Calculated properties

Task: estimate the PBEsol ΔSCF on r2SCAN+rVV10 geometries result for a surface W atom (bonded to 10 W, and to C of the adsorbate; 0.1 Å above the adsorbate-free surface's top heavy atom; one of 2 alike) beside reacted CO2 (split into CO (on W) and O (on W)) on W(110) (clean surface) (0.88 nm⁻² coverage) (remark: its lab check passed, but had no case like this; other products may be lower).
Answer: W 4f7/2 core-electron binding energy (CEBE) from EF on a scale anchored to one measured line 31.23 eV and XPS chemical shift of W 4f7/2 from the substrate component -0.16 eV